{"formula": "thermal ALD of CuAl2 on Al-terminated θ-CuAl2(001) from Cu(P(CH3)3)(acac), then Al(CH3)3", "case": "doses: 10 Pa for 2 s then 100 Pa for 10 s, with 5 s purges, acac: acetylacetonate", "xc": "a mean-field microkinetic model on optB88-vdW//rev-vdW-DF2 (worse than guessing on published processes)", "remark": "this model missed its lab check; the precursor already loosens a ligand as it lands; the model has no sink for the precursor's carbon, so any that stays limits growth; saturation is unsure, as dense layers rebuild the surface; the cycles deposit an excess of the co-reactant's metal, with solid Al2O3 favoured; the co-reactant alone keeps depositing its own metal", "net Al growth per cycle (400 °C) [atoms/nm²]": 2.8, "net Cu growth per cycle (400 °C) [atoms/nm²]": 0.00}
{"formula": "NiAl thermal ALD on Al/Ni-terminated NiAl(110) using CpNi(NO) followed by Al(C₂H₅)₃", "case": "doses: 10 Pa for 2 s then 100 Pa for 10 s, with 5 s purges", "xc": "a mean-field microkinetic model on RPBE//rev-vdW-DF2 (worse than guessing on published processes)", "remark": "this model missed its lab check; the model has no sink for the precursor's carbon, so any that stays limits growth; no growth of NiAl, with solid C favoured; that may be false, as this functional puts deposition too far uphill; not yet steady", "net Al growth per cycle (400 °C) [atoms/nm²]": 0.015, "net Ni growth per cycle (400 °C) [atoms/nm²]": 0.00}
{"formula": "thermal ALD of TiAl on Al-terminated γ-TiAl(110) from Ti(N(CH3)2)4, then Al(CH3)3, then H2", "case": "doses: 10 Pa for 2 s then 100 Pa for 10 s then 100 Pa for 10 s, with 5 s purges", "xc": "a mean-field microkinetic model on optB88-vdW//rev-vdW-DF2 (worse than guessing on published processes)", "remark": "this model missed its lab check; the model has no sink for the precursor's carbon, so any that stays limits growth; saturation is unsure, as dense layers rebuild the surface; no growth of TiAl, with solid TiC favoured; that may be false, as this functional puts deposition too far uphill; not yet steady", "net Al growth per cycle (100 °C) [atoms/nm²]": 0.00, "net Ti growth per cycle (100 °C) [atoms/nm²]": 0.00, "net Al growth per cycle (200 °C) [atoms/nm²]": 0.00, "net Ti growth per cycle (200 °C) [atoms/nm²]": 0.00, "net Al growth per cycle (300 °C) [atoms/nm²]": 0.034, "net Ti growth per cycle (300 °C) [atoms/nm²]": 0.00}
{"formula": "Al₃Ta thermal ALD with alternating TaF₅ and Al(CH₃)₃ pulses, TaF₅ first, on Al-terminated Al₃Ta(110)", "case": "doses: 10 Pa for 2 s then 100 Pa for 10 s, with 5 s purges", "xc": "a mean-field microkinetic model on rev-vdW-DF2 (worse than guessing on published processes)", "remark": "this model missed its lab check; saturation is unsure, as dense layers rebuild the surface; the cycles deposit an excess of the co-reactant's metal, with solid C favoured; the co-reactant alone keeps depositing its own metal", "net Al growth per cycle (400 °C) [atoms/nm²]": 2.7, "net Ta growth per cycle (400 °C) [atoms/nm²]": 0.0068}
{"formula": "thermal ALD, film: Al₃Ti, starting surface: Al₃Ti(110), Al-terminated, pulse sequence: Ti(C₆H₆)₂, Al(CH₃)₃, H₂", "case": "doses: 10 Pa for 2 s then 100 Pa for 10 s then 100 Pa for 10 s, with 5 s purges", "xc": "a mean-field microkinetic model on optB88-vdW//rev-vdW-DF2 (worse than guessing on published processes)", "remark": "this model missed its lab check; the model has no sink for the precursor's carbon, so any that stays limits growth; saturation is unsure, as dense layers rebuild the surface; the cycles deposit an excess of the co-reactant's metal, with solid C favoured; the co-reactant alone keeps depositing its own metal", "net Al growth per cycle (400 °C) [atoms/nm²]": 2.5, "net Ti growth per cycle (400 °C) [atoms/nm²]": 0.00}
{"formula": "thermal ALD of RuAl on Al-terminated RuAl(100) from Ru(acac)2(CO)2, then AlH3(N(CH3)3)", "case": "doses: 10 Pa for 2 s then 100 Pa for 10 s, with 5 s purges, acac: acetylacetonate", "xc": "a mean-field microkinetic model on optB88-vdW//rev-vdW-DF2 (worse than guessing on published processes)", "remark": "this model missed its lab check; the model has no sink for the precursor's carbon, so any that stays limits growth; some by-products' volatility is assumed; the cycles deposit an excess of the co-reactant's metal, off the film's composition, with solid Al2O3 favoured; the co-reactant alone keeps depositing its own metal", "net Al growth per cycle (400 °C) [atoms/nm²]": 66000, "net Ru growth per cycle (400 °C) [atoms/nm²]": 0.20}
{"formula": "thermal ALD of RhAl on Al/Rh-terminated RhAl(110) from Rh(acac)3, then AlH3(N(CH3)3)", "case": "doses: 10 Pa for 2 s then 100 Pa for 10 s, with 5 s purges, acac: acetylacetonate", "xc": "a mean-field microkinetic model on rev-vdW-DF2 (worse than guessing on published processes)", "remark": "this model missed its lab check; the model has no sink for the precursor's carbon, so any that stays limits growth; the cycles deposit an excess of the co-reactant's metal, with solid C favoured; the co-reactant alone keeps depositing its own metal", "net Al growth per cycle (400 °C) [atoms/nm²]": 1.1e+07, "net Rh growth per cycle (400 °C) [atoms/nm²]": 0.00}
{"formula": "thermal ALD of CoAl on Al/Co-terminated CoAl(110) from Co(iPr-amd)2, then AlI3, then H2", "case": "doses: 10 Pa for 2 s then 100 Pa for 10 s then 100 Pa for 10 s, with 5 s purges, iPr-amd: N,N'-diisopropylacetamidinate", "xc": "a mean-field microkinetic model on rev-vdW-DF2 (worse than guessing on published processes)", "remark": "this model missed its lab check; the precursor already loosens a ligand as it lands; the model has no sink for the precursor's carbon, so any that stays limits growth; no growth of CoAl, with solid AlN favoured; that may be false, as this functional puts deposition too far uphill", "net Al growth per cycle (300 °C) [atoms/nm²]": 0.078, "net Co growth per cycle (300 °C) [atoms/nm²]": 0.078}